Calculated properties

DFT-r2SCAN predicts that In2TaNbO8 (space group P2, No. 3) has a lattice constant a of 4.850 Å, a lattice constant b of 5.798 Å, a lattice constant c of 5.162 Å, a density of 7.226 g/cm³, a mean distance to the nearest neighbour of 1.959 Å and a β of the conventional cell of 91.18 °.
In experiments on LaCo2B2 (I4/mmm), a = 3.617 Å (298 K). DFT-r2SCAN predicts that LaCo2B2 (space group I4/mmm, No. 139) has a lattice constant a of 3.580 Å, a lattice constant c of 10.29 Å, a density of 7.010 g/cm³, a mean distance to the nearest neighbour of 2.193 Å, a shortest distance from Co to its first shell of neighbours of 1.973 Å and a longest distance from Co to its first shell of neighbours of 1.973 Å.
DFT-HSE06 predicts that BaLaAgS3 (space group Cmcm, No. 63) (+3% uniaxial strain along [001]) has a lattice constant a of 4.234 Å, a lattice constant b of 13.67 Å, a lattice constant c of 11.12 Å, a density of 4.956 g/cm³, a mean distance to the nearest neighbour of 2.703 Å and a shortest distance from S to its first shell of neighbours of 2.534 Å.
DFT-r2SCAN gives B2CS (space group I-42d) a lattice constant a of 4.149 Å, a lattice constant c of 8.201 Å, a density of 3.091 g/cm³ and a mean distance to the nearest neighbour of 1.726 Å.
When SiSe2 (Ibam) at ambient pressure is measured, the density is 3.65 g/cm³. DFT-r2SCAN gives silicon diselenide (space group I-42d, No. 122) (at 3 GPa) a lattice constant a of 5.556 Å, a lattice constant c of 9.279 Å, a density of 4.313 g/cm³, a mean distance to the nearest neighbour of 2.272 Å, a shortest distance from Se to its first shell of neighbours of 2.272 Å and a longest distance from Se to its first shell of neighbours of 2.272 Å.
DFT-r2SCAN gives Nb3WO8 (space group Pm-3m, No. 221) (+0.8% uniaxial strain along [111]) a lattice constant a of 4.957 Å, a density of 8.052 g/cm³, a mean distance to the nearest neighbour of 2.117 Å, a shortest distance from W to its first shell of neighbours of 2.102 Å, a longest distance from W to its first shell of neighbours of 2.109 Å and a mean transverse strain of -0.337 %.
DFT-r2SCAN gives Ta2Ti3Mn (space group R-3m, No. 166) a lattice constant a of 5.385 Å, a lattice constant c of 11.45 Å, a density of 9.712 g/cm³ and a mean distance to the nearest neighbour of 2.572 Å.
DFT-r2SCAN gives YZn2Ga2 (space group I4/mmm, No. 139) (at 3 GPa) a lattice constant a of 4.045 Å, a lattice constant c of 10.61 Å, a density of 6.871 g/cm³, a mean distance to the nearest neighbour of 2.556 Å, a shortest distance from Ga to its first shell of neighbours of 2.508 Å and a longest distance from Ga to its first shell of neighbours of 2.508 Å.